First-principles data

| compound | system | functional | remark | ZPE-uncorrected reaction energy (electronic energies only) [eV] | ΔG at 200 °C with each gas at 1 bar [eV] | ΔG at 300 °C with each gas at 1 bar [eV] | ΔG at 400 °C with each gas at 1 bar [eV] |
|---|---|---|---|---|---|---|---|
| reaction Rh(acac)(cod)(g) → Rh(s) + CH2CO(g) + 5 C2H2(g) + CO(g) + 7/2 H2(g) | acac: acetylacetonate, cod: 1,5-cyclooctadiene | RPBE//rev-vdW-DF2 | this method missed its lab check, putting depositions too far uphill | 13.68 | 5.12 | 3.62 | 2.12 |